First-principles data

RPBE//rev-vdW-DF2 run on splitting of surface-bound SiH4 into surface-bound SiH3 and one hydrogen adatom on the Si termination of C54-TiSi2(111) precovered with CH3CH(CH3)O at an areal density of 4.4 nm⁻², cell cross-section 1.36 nm^2 (remark: the surface itself rearranges; the layer rearranges into a lower form than its reference; an adsorbed state may be short-lived; it may split as it lands; the layer has a lower arrangement that the search missed; counts from the reactant's rearranged layer; the top may be too high, as its layer is in a higher form than the reactant's; the search may have missed a lower arrangement of the layer) finished: forward barrier Ea,fwd, referenced to the adsorbed reactant = 1.51 eV
DFT (r2SCAN) run on FeSi-type CoSi, Ru_Co (remark: not checked against measurements) finished: Ω_rel = 6.8 Å³, local magnetic moment on the solute atom = 0.2 Bohr magnetons, defect-induced change in total magnetic moment = 2.1 Bohr magnetons, dE_f/dε for biaxial strain in the (001) plane, tension positive = -129 meV/%, strain coefficient of the formation energy for uniaxial stress along [100], tension positive = -47 meV/%
optB88-vdW//rev-vdW-DF2 run on Al(CH3CH(CH2)CH3)3Br adsorbed on Al-terminated γ-TiAl(110) (remark: the same calculation in rev-vdW-DF2 missed its lab check) finished: formation energy relative to Al(s), HBr(g), CH4(g) and H2(g) = 4.63 eV
DFT (r2SCAN) run on cubic TiN (#225), Ru_Ti (remark: not checked against measurements) finished: dissolution energy of Ru with elemental bulk Ru and Ti as reference states = 4.96 eV
LAK ΔSCF on r2SCAN geometries run on amorphous In-Zn mixed oxide with a molar In-to-Zn ratio of 1:1, In atom (with a share of the trapped electrons; neighbours O at 2.18, 2.21, 2.27, 2.35 and 2.41 Å; nearest metal Zn at 2.71 Å; 2.0 Å from the defect) at an O vacancy (charge 0; the missing O was bonded to 2 In and 3 Zn; nearest metals Zn at 1.7 Å, In at 2.0 Å, Zn at 2.2 Å, Zn at 2.6 Å and In at 2.6 Å) (remark: not checked against measurements; a learned potential made the glass) finished: In 3d binding energy relative to the average for indium in the defect-free film = -0.33 eV
rev-vdW-DF2 run on WO2Cl2 surface species on an WSi2(112) slab (tetragonal, Si-terminated) (remark: this method missed its lab check on binding energies) finished: harmonic-oscillator adsorption free energy at 10 Pa, 200 °C = -1.51 eV, harmonic-oscillator adsorption free energy at 10 Pa, 300 °C = -1.22 eV, harmonic-oscillator adsorption free energy at 10 Pa, 400 °C = -0.94 eV
a collision-limit estimate on ωB97M-V//PBE0-D3(BJ) run on gas-phase reaction GeH2(NCMe) → GeH2 + MeCN, NCMe: acetonitrile (remark: not checked against measurements) finished: log10 k∞ (s⁻¹), upper bound, 200 °C = 9.2, log10 k∞ (s⁻¹), upper bound, 300 °C = 10.4, log10 k∞ (s⁻¹), upper bound, 400 °C = 11.2
optB88-vdW//rev-vdW-DF2 run on Al(CH2CHCH2)(C2H5)2 on Al/Rh-terminated RhAl(110) (remark: the same calculation in rev-vdW-DF2 missed its lab check) finished: E_ads (negative if bound) = -2.25 eV, ΔEf (vs. Al(s), CH4(g), H2(g)) = 3.69 eV
LAK on r2SCAN geometries run on a-InGaZnO4 obtained at a quenching rate of 270 K ps⁻¹, O atom (bonded to 1 In, 1 Ga and 1 Zn; 3.90 Å from the defect) at interstitial H (charge -1; as H on metal; nearest metals In at 1.9 Å, In at 1.9 Å, Zn at 2.9 Å, Ga at 3.1 Å and Zn at 3.7 Å) (remark: such values missed their lab check; a learned potential made the glass; usually not the lowest form at this charge) finished: C_Q (e²qQ/h) of ¹⁷O = 5.22 MHz
r2SCAN+rVV10 run on free-standing (011) slab of polar orthorhombic (Pca21) ZrO2 with 8 cation layers, P along c, adsorption of 2 OH⁻ on the P+ surface and 2 H⁺ on the P− surface per 38 Å² (remark: not checked against measurements) finished: relative energy of the parent bulk polymorph, referenced to bulk monoclinic P21/c = 34.8 meV per cation
ωB97M(2)//PBE0-D3(BJ) run on gas-phase reaction Rh(Me-amd)3 → Rh(Me-amd)2 + Me-amd, Me-amd: N,N'-dimethylacetamidinato (remark: not checked against measurements) finished: enthalpy of bond dissociation at 298 K = 258.6 kJ/mol
transition-state theory on r2SCAN+rVV10 run on clean tungsten (110) surface, reaction Mo(PhEt)2 → C16H19Mo* + H* (by C-H scission; Mo(PhEt)2 = bis(ethylbenzene)molybdenum) at a full inhibitor layer of pyridine (bound by pyridine → C5H4N* + ½ H2; 4.7 per nm²), 1.48 nm² slab cell, gas phase at 10 Pa (remark: not checked against measurements; a structure isn't fully relaxed; assumes that the H is carried off; the inhibitors move aside, over an unknown barrier; with estimated vibrations) finished: log10 of the net turnover frequency in s⁻¹ at 150 °C, neglecting competing reactions = -14.8, log10 of the net turnover frequency in s⁻¹ at 250 °C, neglecting competing reactions = -12.5, log10 of the net turnover frequency in s⁻¹ at 350 °C, neglecting competing reactions = -11.0
DFT-PBEsol run on α-Ti (P63/mmc), Zr on Ti's site next to a vacancy of Ti, in the lowest form on its migration path (remark: a rival form or path lies close; this method missed its lab check) finished: lowest eigenvalue of the elastic dipole tensor (positive for lattice expansion) = -3.5 eV, P2, elastic dipole tensor eigenvalue with P1 ≤ P2 ≤ P3 (positive for expansion) = -1.2 eV, P1 (elastic dipole principal values ordered P1 ≥ P2 ≥ P3, positive for dilatation of the crystal) = 0.9 eV
r2SCAN+rVV10 run on P2O5-SiO2 glass with an atomic ratio Si:P of 8:1 (model composition Si32P4O74), reaction Si-O + H2 → Si-H + H-O of one molecule with one Si-O bond, representative scissile bond of 1.62 Å, attacked Si center 4-fold coordinated by O, departing O 2-fold by Si with a bond angle of 148° (remark: this method missed its lab check on reaction energies; the glass is a bond-switching model) finished: G(products) − G(reactants) at 25 °C with each gas at 1 bar = 2.01 eV, G(products) − G(reactants) at 400 °C with each gas at 1 bar = 2.48 eV, G(products) − G(reactants) at 900 °C with each gas at 1 bar = 3.11 eV
ωB97X-D3(BJ) run on gaseous COI2⁻, doublet, anion of: diiodooxocarbon finished: zero point energy (ZPE) = 0.185 eV
HSE06+D3(BJ)//r2SCAN+rVV10 run on W_4 cluster adsorbed on a freestanding MoS2 monolayer with a top-side S vacancy concentration of 1/16, lowest total energy among the structures sampled, no cluster-surface reaction (remark: the same calculation in r2SCAN+rVV10 missed its lab check; each separated part has a vacancy of its own; rests on an intact structure that is metastable against reacting with the surface) finished: energy released per atom when isolated adatoms aggregate into the cluster (positive if exothermic) = 0.27 eV, splitting energy into 2-atom + 2-atom adsorbed clusters = 1.29 eV